Within DFT-r2SCAN, Zn4CaLi2 in I4/mmm is found to have a volume of 17 Å³ per atom.

GaTa2 in I4/mcm was studied in DFT-r2SCAN, where its volume equals 17 Å³ per atom.

Sc2Se3 in Fddd was studied in DFT-r2SCAN, where its volume equals 24 Å³ per atom.

Within r2SCAN+rVV10, Ga2InN3 in Cmc2_1 is found to have a volume of 13 Å³ per atom.